Simulation summary

| Compound | Space group | Case | Method | Remark | Result |
|---|---|---|---|---|---|
| amorphous In-Ga-Zn-O (In:Ga:Zn = 4:2:3) | - | O atom (neighbours In at 2.07 Å (which has 5 O), In at 2.10 Å (6 O), In at 2.17 Å (6 O)), defect-free, melt-quenched sample 5, broadened by 1 eV, energy scale aligned to the experimental peak of ZnO | LAK with a full core hole on r²SCAN geometries | such values missed their lab check; a learned potential made the glass | leading-edge position of the O K-edge XAS at σ_abs = 0.25 Mb 531.14 eV; E_centroid (O K-edge XAS, 528–548 eV) 538.19 eV; E_peak (O K-edge XAS, peak 1 of 2) 532.5 eV; E_peak (O K-edge XAS, 2nd of 2 peaks) 537.4 eV |
| gas-phase reaction CHCCHCCO → CHCCHC + CO | - | - | CCSD(T)//PBE0-D3(BJ) | not checked against measurements; the program warned about an electronic state; a species has a lower, rearranged form | 298 K enthalpy of reaction 378.1 kJ mol⁻¹ |
| diamond cubic Si | - | pair made of a substitutional C impurity and Cl at an interstitial site, total magnetization (μB): 0 for q = +1, 1 for q = 0 | r²SCAN | such energies were too low in their lab check | vertical photoionisation energy for electron release from charge state 0 0.34 eV; photon energy of vertical emission on hole capture at charge 0, if radiative 0.44 eV |
| HCl-mediated Ga–P bond scission in the GaP model cluster GaCl2(H2O)-PH2 in water | - | pathway with the new ligand coordinating to the metal first, 3 additional explicit waters, preformed etchant complex at 1 mol/L | LC-ωPBE-D3(BJ)/SMD//B3LYP-D4 | this method missed its lab check; includes the metal's uptake of water; the metal may hold too few waters | G_rel(INT1), separated-reactant reference, intact bond and no new group other than water on the metal, 25 °C -13.9 kJ mol⁻¹ |
| adsorbate-free GaAs(110) at an in-plane lattice strain of +3.0% | - | reaction PH3(g) → PH2* + H* (dissociative adsorption; PH2 goes to the Ga atom and H to the As atom) at two bonded surface atoms (bare Ga and bare As), 1.44 nm² supercell | r²SCAN+rVV10 | - | zero-point vibrational energy (ZPVE) correction to the barrier height, measured from the adsorbed state -0.11 eV; ΔZPE of the transition state relative to the separated reactants -0.04 eV; ZPE correction to the adsorption energy of the unreacted adsorbed state 0.07 eV; ZPE correction to the reaction energy, separated reactants → product 0.03 eV |
| (0001)-oriented β-Si3N4 with 6.0 NH2 and 6.0 NH surface species per nm² | - | band of the Si-N stretch of NH2 bonded to Si (mixed with the motion of the slab's own bonds; the lower in wavenumber of 2 such; one mode per cell) at the reacting site after the step N-H* + Hf(NEtMe)4 → N-Hf(NEtMe)3* + HNEtMe, 1.5 nm² surface cell | PBEsol | not checked against measurements; the product may have lower forms; less sure, as it couples to atoms that were held; rough, from few k-points | in-plane infrared intensity I_x + I_y per cell 61 km/mol |
| bare Rh(111) | - | band of the C-O stretch of CO bonded to Ni and Rh (2 modes per cell) at the reacting site after the step Ni(CO)4 → Ni(CO)3* + CO*, 1.0 nm² cell | rev-vdW-DF2 | the product may have lower forms | mean length of the bonds involved in the stretch 1.175 angstrom |
| single Mo adatom on Al(111) with Mg in a quarter of its top layer | - | - | RPBE | not checked against measurements; the adatom is metastable, as it's lower once it enters or rearranges the surface; functionals disagree on its spin; the added element's arrangement is assumed | adatom migration barrier for hopping in the most favourable direction 0.659 eV; surface exchange barrier 0.365 eV |
| reaction Al(N(CH3)2)(Me-amd)* → Al(N(CH3)2)* + Me-amd* on Al/Cu-terminated η2-CuAl(001) (axes b < c < a) | - | Me-amd: N,N'-dimethylacetamidinate | harmonic transition-state theory on optB88-vdW//rev-vdW-DF2 | the same calculation in rev-vdW-DF2 missed its lab check on barriers; the saddle has no imaginary mode on a rigid slab; DFT didn't follow the whole path | log10(k_1/s⁻¹), forward step, T = 200 °C -1.3; log10(k_1/s⁻¹), forward step, T = 300 °C 1.1; log10(k_1/s⁻¹), forward step, T = 400 °C 2.7; log10(k_rev/s⁻¹) at 300 °C, per site at unit coverages -0.5 |
| SiO2 on (1-100)-oriented SiC (4H polytype) | - | O atom (bonded to 1 H at 1.04 Å and 2 Si at 1.74 to 1.79 Å; bonded to the added H; 0.4 Å into the amorphous SiO2 from the interface) at interstitial H (charge +1; 1.3 Å into the amorphous SiO2 from the interface) in a stack | PBEsol ΔSCF on HSE06 geometries | atoms' shifts narrowly missed their lab check; one small model of the interface | O 1s binding energy shift relative to the average inside the defect-free amorphous SiO2 2.00 eV; O 1s core-level shift in the initial-state approximation, relative to the average for atoms inside the amorphous SiO2 in the absence of the defect 2.60 eV; final-state term in ΔE_B(O 1s), taking the interior mean of the defect-free amorphous SiO2 as zero -0.60 eV |
| S absorbed interstitially below the TiN(100) surface | - | 1.4 sulfur atoms per nm², in the most stable of the sites lying 2.15 to 4.3 Å under the surface | rev-vdW-DF2 | a host atom moved far off its site; metastable, as a structure with a displaced host atom lies over 1 eV lower | maximum host-atom displacement Δr_max 1.40 angstrom; E_strain(host) 6.30 eV |
| clean amorphous InGaZnO4 | - | C atom (bonded to H and 2 C, and to Zn of the surface; one of 2 alike) of adsorbed InCp (with a ligand detached from its metal), surface coverage 0.86 nm⁻² | r²SCAN on r²SCAN+rVV10 geometries | one small patch, and a learned potential made the glass; partly dissociated, with a bond stretched by over 18% | ground-state Bader charge of C -0.15 e; Bader atomic charge q(C) in the core-hole final state, hole charge counted -1.29 e; screening electrons gained by the adsorbate with the core hole (Bader count, which overstates charge transfer) 0.28; difference between the highest and lowest initial-state C 1s shifts of like atoms 0.10 eV |
| praseodymium-doped HfO2 in the polar Pca2_1 phase, Pr on 6.25% of cation sites with compensating V_O on 1.56% of O sites | - | fully relaxed at zero stress, one Hf30Pr2O63 special quasirandom structure, uniform switching path that exchanges the polar and spacer layers | r²SCAN | the same calculation in r2SCAN+rVV10 missed its lab check; another path to the same state is lower; real films switch at far lower fields | forward-switching intrinsic E_c, from the steepest gradient of the energy–polarization path 12.3 MV/cm; ideal coercive field from the steepest point of the switching energy profile, backward 9.3 MV/cm |
| α-cristobalite SiO2(101) with 4.9 single silanols per nm² | - | band of the antisymmetric Si-Cl stretch of Cl bonded to Si (2 modes per cell) at the reacting site after the step O-H* + Si(nPr)Cl3 → O-SiCl3* + C3H8, 1.6 nm² cell | PBEsol | not checked against measurements; the product may have lower forms; rough, from few k-points | in-plane infrared intensity I_x + I_y per cell 330 km/mol |
| amorphous MgSiO3 | - | reaction Mg-O + H2 → Mg-H + H-O of one molecule with one Mg-O bond, at the bond with the lowest transition state found | r²SCAN+rVV10 | barely checked against measurements; a learned potential made the glass; probably about 0.2 eV too low, to judge by coupled cluster on molecules; the search is unsure in glasses with a metal; a higher saddle may lie on the way | barrier to reaction from the molecule's energetically most favourable state beside the bond 0.84 eV |
| β-Ga2O3 | C2/m | Ca on Ga's site next to F on O's site, charge 0, on the O site with 3 Ga at 1.84 to 1.94 Å and the Ga site with 6 O at 1.94 to 2.07 Å, atom: F with 2 Ga at 1.91 to 2.15 Å and 1 Ca at 2.25 Å, part of the defect | r²SCAN | - | ground-state Bader charge of F -0.80 e |